Compound & Space group & Method & Remark & Result \\
\hline
monoclinic Ca$_{2}$In$_{3}$GaTe$_{8}$ & Pm & PET-OMat-S (machine-learned potential) & without LO-TO splitting & highest-frequency Γ mode without LO–TO splitting 204 cm^-1 \\
tetragonal CaPdSiN & P4/nmm & DFT-r2SCAN & doubtful: the k-mesh, or the interpolation on it, may be too coarse & density of states N(E) averaged over approximately E$_{F}$ ± 0.2 eV 0.151 states/eV per atom \\
AgAl2AsTe2 & I-4m2 & PET-MAD-S 1.6 (machine-learned potential) & - & average volume per atom 28.0 Å³/atom \\
cubic Y$_{3}$InN & Pm$\bar{3}$m & LDA (VWN) & - & density of states N(E) averaged over approximately E$_{F}$ ± 0.2 eV 0.377 states/eV per atom \\